First-principles data

Within DFT (r2SCAN), hP16-tungsten triboride is found to have a transport spin polarization (negative if minority spins dominate) of 0.00 %, a lowest Drude plasma frequency in any crystal direction of 2.53 eV, a plasma frequency maximized over polarization directions of 3.50 eV, a ρλ of 41.1 10⁻¹⁶ Ω m², a resistivity × electron MFP, best axis of 28.2 10⁻¹⁶ Ω m² and a resistivity × electron MFP, worst axis of 53.3 10⁻¹⁶ Ω m². Within DFT (r2SCAN), Ag$_{6}$Au$_{3}$In intermetallic (#11) is found to have a transport spin polarization (negative if minority spins dominate) of 0.00 %, a lowest Drude plasma frequency in any crystal direction of 5.86 eV, a plasma frequency maximized over polarization directions of 6.71 eV, a ρλ of 13.2 10⁻¹⁶ Ω m², a resistivity × electron MFP, best axis of 12.0 10⁻¹⁶ Ω m² and a resistivity × electron MFP, worst axis of 15.6 10⁻¹⁶ Ω m². Within r²SCAN+rVV10, the cesium hafnium selenide Cs$_{2}$Hf$_{3}$Se$_{6}$ (#12) is found to have a transport spin polarization (negative if minority spins dominate) of 0.00 %, a r.m.s. velocity on the Fermi surface of 5.52 10⁵ m/s, a lowest Drude plasma frequency in any crystal direction of 0.64 eV, a ρλ of 29.4 10⁻¹⁶ Ω m², a resistivity × electron MFP, best axis of 19.7 10⁻¹⁶ Ω m² and a resistivity × electron MFP, worst axis of 673.9 10⁻¹⁶ Ω m². the magnesium hafnium nitride MgHf$_{2}$N$_{3}$ (#71) was studied in DFT (r2SCAN), where its transport spin polarization (negative if minority spins dominate) equals 0.00 %, its lowest Drude plasma frequency in any crystal direction equals 4.58 eV, its plasma frequency maximized over polarization directions equals 5.92 eV, its ρλ equals 14.8 10⁻¹⁶ Ω m², its resistivity × electron MFP, best axis equals 11.7 10⁻¹⁶ Ω m² and its resistivity × electron MFP, worst axis equals 18.8 10⁻¹⁶ Ω m². Within DFT (r2SCAN), AgIn3 (R-3m) is found to have a transport spin polarization (negative if minority spins dominate) of 0.00 %, a lowest Drude plasma frequency in any crystal direction of 6.13 eV, a plasma frequency maximized over polarization directions of 8.58 eV, a ρλ of 10.3 10⁻¹⁶ Ω m², a resistivity × electron MFP, best axis of 8.8 10⁻¹⁶ Ω m² and a resistivity × electron MFP, worst axis of 15.8 10⁻¹⁶ Ω m². Within DFT (r2SCAN), Ti$_{4}$Re$_{3}$Ni intermetallic (#123) is found to have a transport spin polarization (negative if minority spins dominate) of 0.00 %, a lowest Drude plasma frequency in any crystal direction of 4.29 eV, a plasma frequency maximized over polarization directions of 4.75 eV, a ρλ of 11.3 10⁻¹⁶ Ω m², a resistivity × electron MFP, best axis of 9.9 10⁻¹⁶ Ω m² and a resistivity × electron MFP, worst axis of 15.7 10⁻¹⁶ Ω m². Within DFT (r2SCAN), the titanium molybdenum boride Ti$_{3}$MoB$_{4}$ (#6) is found to have a transport spin polarization (negative if minority spins dominate) of 0.00 %, a lowest Drude plasma frequency in any crystal direction of 2.59 eV, a plasma frequency maximized over polarization directions of 4.81 eV, a ρλ of 14.9 10⁻¹⁶ Ω m², a resistivity × electron MFP, best axis of 8.6 10⁻¹⁶ Ω m² and a resistivity × electron MFP, worst axis of 27.4 10⁻¹⁶ Ω m². the nickel ruthenium silicide Ni$_{3}$RuSi$_{4}$ (#6) was studied in DFT (r2SCAN), where its transport spin polarization (negative if minority spins dominate) equals 0.00 %, its lowest Drude plasma frequency in any crystal direction equals 2.14 eV, its plasma frequency maximized over polarization directions equals 4.72 eV, its ρλ equals 22.2 10⁻¹⁶ Ω m², its resistivity × electron MFP, best axis equals 12.3 10⁻¹⁶ Ω m² and its resistivity × electron MFP, worst axis equals 52.7 10⁻¹⁶ Ω m². Within DFT (r2SCAN), Ti$_{5}$In$_{4}$Al intermetallic (#123) is found to have a transport spin polarization (negative if minority spins dominate) of 0.00 %, a lowest Drude plasma frequency in any crystal direction of 1.60 eV, a plasma frequency maximized over polarization directions of 3.28 eV, a ρλ of 21.1 10⁻¹⁶ Ω m², a resistivity × electron MFP, best axis of 15.3 10⁻¹⁶ Ω m² and a resistivity × electron MFP, worst axis of 84.9 10⁻¹⁶ Ω m². Sc$_{4}$SiN$_{3}$ (#194) was studied in DFT (r2SCAN), where its transport spin polarization (negative if minority spins dominate) equals 0.00 %, its lowest Drude plasma frequency in any crystal direction equals 1.56 eV, its plasma frequency maximized over polarization directions equals 3.95 eV, its ρλ equals 28.5 10⁻¹⁶ Ω m², its resistivity × electron MFP, best axis equals 20.8 10⁻¹⁶ Ω m² and its resistivity × electron MFP, worst axis equals 109.1 10⁻¹⁶ Ω m². Li$_{6}$Au$_{3}$In intermetallic (#11) was studied in DFT (r2SCAN), where its transport spin polarization (negative if minority spins dominate) equals 0.00 %, its lowest Drude plasma frequency in any crystal direction equals 2.83 eV, its plasma frequency maximized over polarization directions equals 4.27 eV, its ρλ equals 22.6 10⁻¹⁶ Ω m², its resistivity × electron MFP, best axis equals 16.3 10⁻¹⁶ Ω m² and its resistivity × electron MFP, worst axis equals 32.8 10⁻¹⁶ Ω m². Ca$_{2}$PdGa$_{7}$ intermetallic (#115) was studied in DFT (r2SCAN), where its transport spin polarization (negative if minority spins dominate) equals 0.00 %, its lowest Drude plasma frequency in any crystal direction equals 3.31 eV, its plasma frequency maximized over polarization directions equals 5.66 eV, its ρλ equals 17.1 10⁻¹⁶ Ω m², its resistivity × electron MFP, best axis equals 13.6 10⁻¹⁶ Ω m² and its resistivity × electron MFP, worst axis equals 34.3 10⁻¹⁶ Ω m². Within r²SCAN+rVV10, NdW6Se8 (R-3) is found to have a transport spin polarization (negative if minority spins dominate) of 0.00 %, a r.m.s. velocity on the Fermi surface of 1.75 10⁵ m/s, a lowest Drude plasma frequency in any crystal direction of 0.94 eV, a ρλ of 49.2 10⁻¹⁶ Ω m², a resistivity × electron MFP, best axis of 24.4 10⁻¹⁶ Ω m² and a resistivity × electron MFP, worst axis of 100.4 10⁻¹⁶ Ω m². Ac$_{4}$GeSe$_{3}$ (#166) was studied in DFT (r2SCAN), where its transport spin polarization (negative if minority spins dominate) equals 0.00 %, its lowest Drude plasma frequency in any crystal direction equals 2.86 eV, its plasma frequency maximized over polarization directions equals 3.14 eV, its ρλ equals 35.2 10⁻¹⁶ Ω m², its resistivity × electron MFP, best axis equals 32.5 10⁻¹⁶ Ω m² and its resistivity × electron MFP, worst axis equals 42.4 10⁻¹⁶ Ω m². Within DFT (r2SCAN), SrNiGe2 (Cmcm) is found to have a transport spin polarization (negative if minority spins dominate) of 0.00 %, a lowest Drude plasma frequency in any crystal direction of 3.16 eV, a plasma frequency maximized over polarization directions of 5.40 eV, a ρλ of 14.0 10⁻¹⁶ Ω m², a resistivity × electron MFP, best axis of 9.8 10⁻¹⁶ Ω m² and a resistivity × electron MFP, worst axis of 25.4 10⁻¹⁶ Ω m². ScPt$_{5}$Al$_{2}$ intermetallic (#139) was studied in DFT (r2SCAN), where its transport spin polarization (negative if minority spins dominate) equals 0.00 %, its lowest Drude plasma frequency in any crystal direction equals 3.93 eV, its plasma frequency maximized over polarization directions equals 4.76 eV, its ρλ equals 21.9 10⁻¹⁶ Ω m², its resistivity × electron MFP, best axis equals 17.5 10⁻¹⁶ Ω m² and its resistivity × electron MFP, worst axis equals 25.1 10⁻¹⁶ Ω m². CuZnGa$_{4}$ intermetallic (#51) was studied in DFT (r2SCAN), where its transport spin polarization (negative if minority spins dominate) equals 0.00 %, its lowest Drude plasma frequency in any crystal direction equals 5.82 eV, its plasma frequency maximized over polarization directions equals 8.20 eV, its ρλ equals 10.8 10⁻¹⁶ Ω m², its resistivity × electron MFP, best axis equals 8.8 10⁻¹⁶ Ω m² and its resistivity × electron MFP, worst axis equals 14.6 10⁻¹⁶ Ω m². the hafnium tantalum carbide HfTaC$_{2}$ (#166) was studied in DFT (r2SCAN), where its transport spin polarization (negative if minority spins dominate) equals 0.00 %, its lowest Drude plasma frequency in any crystal direction equals 5.06 eV, its plasma frequency maximized over polarization directions equals 5.13 eV, its ρλ equals 15.5 10⁻¹⁶ Ω m², its resistivity × electron MFP, best axis equals 14.9 10⁻¹⁶ Ω m² and its resistivity × electron MFP, worst axis equals 16.9 10⁻¹⁶ Ω m². Within DFT (r2SCAN), the titanium tungsten carbide Ti$_{2}$W$_{2}$C$_{3}$ (#166) is found to have a transport spin polarization (negative if minority spins dominate) of 0.00 %, a lowest Drude plasma frequency in any crystal direction of 3.68 eV, a plasma frequency maximized over polarization directions of 5.25 eV, a ρλ of 12.0 10⁻¹⁶ Ω m², a resistivity × electron MFP, best axis of 10.4 10⁻¹⁶ Ω m² and a resistivity × electron MFP, worst axis of 17.4 10⁻¹⁶ Ω m². Within DFT (r2SCAN), SrPtSn$_{3}$ intermetallic (#107) is found to have a transport spin polarization (negative if minority spins dominate) of 0.00 %, a lowest Drude plasma frequency in any crystal direction of 3.83 eV, a plasma frequency maximized over polarization directions of 4.37 eV, a ρλ of 21.7 10⁻¹⁶ Ω m², a resistivity × electron MFP, best axis of 20.7 10⁻¹⁶ Ω m² and a resistivity × electron MFP, worst axis of 23.9 10⁻¹⁶ Ω m². Zr$_{2}$NiCu intermetallic (#11) was studied in DFT (r2SCAN), where its transport spin polarization (negative if minority spins dominate) equals 0.00 %, its lowest Drude plasma frequency in any crystal direction equals 2.23 eV, its plasma frequency maximized over polarization directions equals 2.88 eV, its ρλ equals 21.5 10⁻¹⁶ Ω m², its resistivity × electron MFP, best axis equals 19.0 10⁻¹⁶ Ω m² and its resistivity × electron MFP, worst axis equals 28.5 10⁻¹⁶ Ω m². the platinum germanide Pt$_{2}$Ge$_{3}$ (#62) was studied in r²SCAN+rVV10, where its transport spin polarization (negative if minority spins dominate) equals 0.00 %, its r.m.s. velocity on the Fermi surface equals 6.98 10⁵ m/s, its lowest Drude plasma frequency in any crystal direction equals 1.97 eV, its ρλ equals 24.1 10⁻¹⁶ Ω m², its resistivity × electron MFP, best axis equals 14.4 10⁻¹⁶ Ω m² and its resistivity × electron MFP, worst axis equals 76.4 10⁻¹⁶ Ω m². Within DFT (r2SCAN), Sc$_{2}$InAl intermetallic (#123) is found to have a transport spin polarization (negative if minority spins dominate) of 0.00 %, a lowest Drude plasma frequency in any crystal direction of 3.51 eV, a plasma frequency maximized over polarization directions of 3.59 eV, a ρλ of 17.9 10⁻¹⁶ Ω m², a resistivity × electron MFP, best axis of 17.6 10⁻¹⁶ Ω m² and a resistivity × electron MFP, worst axis of 18.7 10⁻¹⁶ Ω m². Within r²SCAN+rVV10, BaPd2Ge (Pmmn) is found to have a transport spin polarization (negative if minority spins dominate) of 0.00 %, a r.m.s. velocity on the Fermi surface of 5.90 10⁵ m/s, a lowest Drude plasma frequency in any crystal direction of 0.99 eV, a ρλ of 22.7 10⁻¹⁶ Ω m², a resistivity × electron MFP, best axis of 14.9 10⁻¹⁶ Ω m² and a resistivity × electron MFP, worst axis of 198.3 10⁻¹⁶ Ω m². Within DFT (r2SCAN), the potassium lead selenide KPb$_{4}$Se$_{5}$ (#12) is found to have a transport spin polarization (negative if minority spins dominate) of 0.00 %, a lowest Drude plasma frequency in any crystal direction of 1.34 eV, a plasma frequency maximized over polarization directions of 1.97 eV, a ρλ of 41.3 10⁻¹⁶ Ω m², a resistivity × electron MFP, best axis of 33.7 10⁻¹⁶ Ω m² and a resistivity × electron MFP, worst axis of 61.8 10⁻¹⁶ Ω m². Within DFT (r2SCAN), C40 niobium digermanide is found to have a transport spin polarization (negative if minority spins dominate) of 0.00 %, a lowest Drude plasma frequency in any crystal direction of 3.29 eV, a plasma frequency maximized over polarization directions of 3.71 eV, a ρλ of 17.8 10⁻¹⁶ Ω m², a resistivity × electron MFP, best axis of 17.6 10⁻¹⁶ Ω m² and a resistivity × electron MFP, worst axis of 18.1 10⁻¹⁶ Ω m². Sc3BSb (Pm-3m) was studied in DFT (r2SCAN), where its transport spin polarization (negative if minority spins dominate) equals 0.00 %, its lowest Drude plasma frequency in any crystal direction equals 3.01 eV, its plasma frequency maximized over polarization directions equals 3.01 eV, its ρλ equals 20.4 10⁻¹⁶ Ω m², its resistivity × electron MFP, best axis equals 20.4 10⁻¹⁶ Ω m² and its resistivity × electron MFP, worst axis equals 20.4 10⁻¹⁶ Ω m².